Calculated properties

With DD-PBE0, we obtain for V_O defect in amorphous In-W oxide, In/W = 5/1 (site-averaged, Fermi level at the conduction band minimum (n-type limit), ½O2 reference) (remark: a learned potential made the glass; not checked against measurements; single trapped electrons weren't searched, and may be lower in hybrids) a charged-state formation energy (q = +2) of 4.06 eV.

Calculations on a Ga atom (bonded to 5 O; 2.58 Å from the defect) at two interstitial H from a split H2 (charge 0; as one H on metal and a hydroxyl; the metals nearest to either H are In at 1.7 Å, Zn at 2.5 Å, Ga at 2.6 Å, In at 2.6 Å and Ga at 3.0 Å) in amorphous In-Ga-Zn oxide (In:Ga:Zn = 2:1:1) with r2SCAN (remark: such values missed their lab check; a learned potential made the glass; the structure isn't a minimum in HSE06; the sign means little, as η is near 1) yield a quadrupole interaction constant C_Q of the ⁷¹Ga nucleus of 21.4 MHz and an asymmetry ηQ of the quadrupole coupling tensor of 0.94.

With r2SCAN, we obtain for a Zn atom (bonded to 5 O; 3.91 Å from the defect) at an O vacancy with one H 4.1 Å away (charge -1; as H on metal; the missing O was bonded to 1 In and 3 Zn; the metals nearest to the vacant site are In at 1.4 Å, Zn at 1.8 Å, Zn at 2.1 Å, Zn at 2.7 Å and Zn at 3.3 Å) in amorphous In-Zn oxide (In:Zn = 1:3) (remark: such values missed their lab check; a learned potential made the glass; it may ionize in a larger cell; metals trap two of the electrons, and in HSE06 such forms are almost never as stable as charge +1) a ⁶⁷Zn quadrupole coupling constant (C_Q) of 19.8 MHz and an asymmetry ηQ of the quadrupole coupling tensor of 0.47.

Calculations on the band of the symmetric N-H stretch of weakly hydrogen-bonded NH2 bonded to Si (3 modes per cell) at the reacting site before the step N-H* + Mo(NtBu)2(NMe2)2 → N-Mo(NtBu)2(NMe2)* + HNMe2 on (0001) surface of β-Si3N4 bearing 6.0 NH2 and 6.0 NH per square nanometer (1.5 nm² surface cell) with PBEsol yield an average length of the stretching bonds of 1.023 angstrom.

With harmonic transition-state theory on rev-vdW-DF2, we obtain for the reaction HI* → H* + I* on Ru(0001) precovered with 1.3 PhEt per nm² (1.59 nm² cell, PhEt: ethylbenzene) (remark: this method missed its lab check on clean surfaces' barriers) a log10 kf(200 °C) in s⁻¹ of 11.0, a log10 kf(300 °C) in s⁻¹ of 11.4, a log10 kf(400 °C) in s⁻¹ of 11.6 and a common logarithm of the rate constant of the back reaction in s⁻¹ per site, at 300 °C and unit coverages of -7.2.

With LAK on r2SCAN geometries, we obtain for an O atom (bonded to 1 In and 2 Ga; 3.46 Å from the defect) at an O vacancy holding one H (charge -1; as H on metal; the missing O was bonded to 2 Ga and 1 Zn; nearest metals Ga at 1.3 Å, Ga at 1.7 Å, Zn at 2.1 Å, Ga at 3.0 Å and Ga at 3.5 Å) in amorphous 1:4:1 indium-gallium-zinc oxide (remark: such values missed their lab check; a learned potential made the glass; metals trap two of the electrons, and in HSE06 such forms are almost never as stable as charge +1) a C_Q (e²qQ/h) of ¹⁷O of 4.99 MHz.

Calculations on a K-for-Ga substitution in tetragonal ordered Ga0.5Al0.5Sb (space group P-4m2) (ordered alloy, elemental reference states for all atomic chemical potentials) with r2SCAN+rVV10 with HSE06 band edges (remark: not converged with the cell's size; not checked against measurements) yield a defect formation energy E^f for a mid-gap Fermi level of 2.26 eV and an equilibrium charge state for a mid-gap Fermi level of 0.00 e.

With PBEsol on HSE06 geometries, we obtain for W on In's site next to interstitial F in InGaZnO4 (space group P2/m) (Ga and Zn ordered in rows, charge +1, spin 1/2, on the In site with 6 O at a mean 2.19 Å, about Cs symmetry, nucleus: In with 6 O at 2.12 to 2.32 Å, 3.32 Å from the atom with the most spin, mean of 2 alike) (remark: sensitive to the k-mesh; the sign means little, as η is near 1) a quadrupolar coupling constant CQ of ¹¹⁵In of 178 MHz.